Q: What does HSE give for a (110)-oriented surface of MnFe<sub>2</sub>Co (space group Pmm2, no. 25) (10.2 Å thick film)?
A: The net magnetic moment is 2.9 μB/atom.

Q: What does r²SCAN give for LaPtGe2 (space group Cmcm)?
A: The bulk modulus is 106 GPa.

Q: What does EV93 give for a (100)-oriented surface of MgHg<sub>2</sub>Se<sub>3</sub> (space group Imm2, no. 44) (6.5 Å thick film)?
A: The ionization energy is 5.2 eV.

Task: estimate the GGA-PBEsol result for a (100)-oriented surface of ZrCuGeAs (space group P4/nmm, no. 129) (9.2 Å thick film).
Answer: surface energy 1.7 J/m2

Q: What does PET-MAD-S 1.6 (machine-learned potential) give for Pd-site Cd (Cd<sub>Pd</sub>) (site 1 of 5) in MgPd<sub>14</sub>Sb (space group P4/mmm, no. 123) (1/28 substitution)?
A: The substitution energy is -1.1 eV.

Q: What does HSE give for Nb<sub>2</sub>ZrVB<sub>3</sub> (space group Cm, no. 8)?
A: The volume is 13 Å³/atom.

Q: What does GGA-PBEsol give for a (010) film of NbW2Mo (about 9 Å thick (on the ordered crystal's own axes), with V for the outermost Mo)?
A: The mean distance to the nearest neighbour is 2.661 Å, the height between the outermost atoms is 6.691 Å and the distance from a replaced site to the nearest atom of the rest of the film is 2.668 Å.

Q: What does HISS give for Pt7In (space group Fm-3m)?
A: The density of states within about 0.4 eV of the Fermi level is 0.857 states/eV per atom.

Task: estimate the BEEF-vdW result for Cu<sub>4</sub>AlInS<sub>6</sub> (space group Cm, no. 8).
Answer: theoretical band gap 0.0 eV

Q: What does optB88-vdW give for YMnCrSi2 (space group I-4m2)?
A: The density of states within about 0.4 eV of the Fermi level is 0.805 states/eV per atom, the spin polarisation near the Fermi level is -2.54 % and the largest spin moment on one atom is 2.733 μB.

Task: estimate the GGA-PBEsol result for VFe<sub>4</sub>Au (space group F-43m, no. 216) (remark: doubtful).
Answer: density of states within about 0.4 eV of the Fermi level 0.747 states/eV per atom, spin polarisation near the Fermi level -11.48 % and largest spin moment on one atom 1.890 μB

Q: What does MS1 give for TiTa<sub>2</sub>Nb<sub>3</sub>Ge<sub>3</sub> (space group R3, no. 146)?
A: The formation energy is 0.0 eV/atom.

Task: estimate the r²SCAN result for HfZr3Se8 (space group P1).
Answer: hole mass (harmonic mean over directions) 0.312 m_e and energy of mixing from ZrSe2 and HfSe2 in the Pca21 structure -0.013 meV/atom

Task: estimate the GGA-PBEsol result for the (100) surface of BeTl2SiTe4 (space group I-42m) (4.2 Å film).
Answer: theoretical smallest direct gap 0.666 eV

Q: What does r2SCAN+D3(BJ) give for a sheet of 6H-PbI<sub>2</sub> (space group P3m1, no. 156) (1 monolayer)?
A: The electron affinity is 3.7 eV.

Q: What does r²SCAN give for Ti substituting for In in zinc-blende InAs (space group F-43m) (1 in 16)?
A: The lattice constant a is 6.095 Å, the mean distance from the doped site to its 4 nearest neighbours is 2.528 Å and the change in volume per atom is -0.671 %.

Task: estimate the HSE result for a (010) film of FeCoSi (thickness ≈ 7 Å, Hf substituted for the outermost Co).
Answer: theoretical band gap 0.0 eV

Task: estimate the r2SCAN+SOC result for Rh<sub>2</sub>Al<sub>3</sub> (space group P-3m1, no. 164) (remark: doubtful: it includes the strain energy of another functional's geometry).
Answer: formation energy -0.9 eV/atom

Task: estimate the r²SCAN result for Al5Se8 (space group F-43m).
Answer: lattice constant a 10.45 Å, density 4.469 g/cm³, mean distance to the nearest neighbour 2.464 Å and shortest distance between two atoms 2.419 Å

Q: What does r2SCAN+rVV10 give for La substituting for Sr in LiSrP (space group P-6m2) (1 in 8)?
A: The net spin moment of the cell is 1 μB and the largest spin moment on one atom is 0.135 μB.

Task: estimate the HSE result for a (100)-oriented surface of Ti<sub>2</sub>Si (space group I4/mcm, no. 140) (9.1 Å thick film).
Answer: theoretical band gap 0.0 eV

Q: What does SevenNet-0 (machine-learned potential) give for a (0001)-oriented surface of Co<sub>2</sub>Se<sub>3</sub> (space group R-3c, no. 167) (5.2 Å thick film)?
A: The surface energy is 0.5 J/m2.

Task: estimate the HSE result for Ca<sub>4</sub>Ag<sub>2</sub>AuBi (space group R-3m, no. 166).
Answer: bulk modulus 38 GPa

Q: What does r²SCAN give for tetragonal spinel CuCr<sub>2</sub>O<sub>4</sub> (remark: doubtful: the cell's symmetry or starting geometry may have kept it from a lower structure)?
A: The density of states within about 0.4 eV of the Fermi level is 0.477 states/eV per atom.

Q: What does HSE give for Ir-site Cd (Cd<sub>Ir</sub>) in rutile-type IrO<sub>2</sub> (1/8 substitution)?
A: The substitution energy is 1.7 eV.

Q: What does LDA give for RuNiAl<sub>12</sub> (space group Amm2, no. 38)?
A: The density of states within about 0.4 eV of the Fermi level is 0.410 states/eV per atom.

Q: What does r²SCAN give for Sr3In3Sn2GeH3 (space group R3)?
A: The bulk modulus is 41 GPa.

Task: estimate the GGA-PBEsol result for a neutral Ni-on-Pt antisite (Ni<sub>Pt</sub>) in Fe<sub>3</sub>PtNi<sub>4</sub> (space group Pmmm, no. 47) (32-atom supercell, elemental reference states).
Answer: formation energy 0.0 eV

Task: estimate the GGA-PBEsol result for a (010)-oriented surface of BeCdHgTe<sub>3</sub> (space group Cm, no. 8) (10.9 Å thick film).
Answer: surface energy 0.2 J/m2

Q: What does r²SCAN give for In<sub>5</sub>NP<sub>3</sub>As (space group R3m, no. 160)?
A: The lattice constant a is 4.081 Å, the lattice constant c is 50.18 Å, the density is 5.202 g/cm³, the mean distance to the nearest neighbour is 2.448 Å and the shortest distance between two atoms is 2.171 Å.

Task: estimate the r2SCAN+SOC result for Ba-site Y (Y<sub>Ba</sub>) (9-fold site) in Ba<sub>5</sub>Al<sub>5</sub>P (space group P-6m2, no. 187) (1/15 substitution).
Answer: density of states within about 0.4 eV of the Fermi level 0.388 states/eV per atom

Q: What does PET-MAD-S 1.6 (machine-learned potential) give for Rh<sub>2</sub>Sn<sub>3</sub> (space group P6<sub>3</sub>/mmc, no. 194)?
A: The volume is 20 Å³/atom.